Simulation summary

| Compound | Symmetry | Method | Remark | ΔE_mix vs. R-3m K3Ag3P2 and R-3m K3Ag3As2 [meV per atom] |
|---|---|---|---|---|
| Ag3K3AsP | R3m, no. 160 | HSE06 hybrid DFT | doubtful: it includes the strain energy of another functional's geometry | 0.944 |